Simulation summary

MEAM (force field) gives VCo3 in Pm-3m (+3% biaxial strain in the (111) plane) a strain energy of 17.47 meV/atom and an avg. in-plane stress (+ = tension) of 7.914 GPa.

GFN1-xTB (tight binding) gives cooperite (platinous sulfide) (+1.5% biaxial strain in the (001) plane) (remark: doubtful: it relaxed to a cell whose proportions differ from the given one's by over 8%) a strain energy of 2.006 meV/atom and an avg. in-plane stress (+ = tension) of 1.197 GPa.

BEEF-vdW gives Mg7Zn in P-6m2 (+1% uniaxial strain along [1-100]) a strain energy of 0.350 meV/atom and a uniaxial stress (+ tensile, − compressive) of 0.633 GPa.

EAM (force field) predicts that FePt$_2$Ni in P4/mmm (+0.75% biaxial strain in the (001) plane) has a strain energy of 0.492 meV/atom and an avg. in-plane stress (+ = tension) of 0.798 GPa.

PET-MAD-S 1.6 (machine-learned potential) predicts that Ru$_2$TaVO$_8$ in Imm2 (+1.2% biaxial strain in the (010) plane) has a strain energy of 5.346 meV/atom and an avg. in-plane stress (+ = tension) of 6.350 GPa.

DFT-r2SCAN gives monoclinic barium bismuth oxide in C2/m (-1.5% uniaxial strain along [001]) a strain energy of 1.843 meV/atom and a uniaxial stress (+ tensile, − compressive) of -2.346 GPa.

WC gives Pb2ZrSnO6 in Pmm2 (-1% biaxial strain in the (001) plane) a strain energy of 2.478 meV/atom and an avg. in-plane stress (+ = tension) of -2.830 GPa.

DFT-PBEsol gives Cs$_2$InF$_5$ in P4/mmm (+0.75% biaxial strain in the (001) plane) a strain energy of 0.200 meV/atom and an avg. in-plane stress (+ = tension) of 0.235 GPa.

SOGGA predicts that Ge$_3$Sn$_2$SeTe$_4$ in Imm2 (+3% biaxial strain in the (001) plane, other dimensions held) has a strain energy of 17.37 meV/atom and an avg. in-plane stress (+ = tension) of 3.327 GPa.

DFT-PBEsol gives Sr$_2$GaP$_2$O$_8$F$_2$ in P2$_1$/c (+1.5% biaxial strain in the (001) plane) a strain energy of 2.474 meV/atom and an avg. in-plane stress (+ = tension) of 2.011 GPa.

PET-OMat-S (machine-learned potential) predicts that Zr$_2$IrNi$_3$Si$_4$ in P-4m2 (-0.5% biaxial strain in the (001) plane) has a strain energy of 0.401 meV/atom and an avg. in-plane stress (+ = tension) of -0.893 GPa.

DFT (LDA) gives Ge$_2$SeTe in Cm (-1.5% biaxial strain in the (001) plane) a strain energy of 3.045 meV/atom and an avg. in-plane stress (+ = tension) of -1.327 GPa.

DFT-PBEsol predicts that Ti$_2$NbWC$_3$ in Cm (+2.4% biaxial strain in the (001) plane) has a strain energy of 17.66 meV/atom and an avg. in-plane stress (+ = tension) of 10.13 GPa.

CHGNet 0.3.0 (machine-learned potential) predicts that a 2D form of HfZrS$_2$Te$_2$ (+0.5% uniaxial strain in its plane, at right angles to a shortest lattice vector) has a strain energy of 0.060 meV/atom and a 2D uniaxial stress σ (positive in tension) of 0.098 N/m.

PET-OMat-S+D3(BJ) (machine-learned potential) predicts that Cs$_2$Rb$_2$AgAuP$_2$ in C2 (+3.6% shear strain between [010] and [100]) has a strain energy of 0.559 meV/atom and a σ$_{shear}$ of 0.184 GPa.

PET-OMat-S (machine-learned potential) predicts that Sn$_3$Ge$_{12}$Pb in P3m1 (+0.5% uniaxial strain along [11-20]) has a strain energy of 0.109 meV/atom and a uniaxial stress (+ tensile, − compressive) of 0.308 GPa.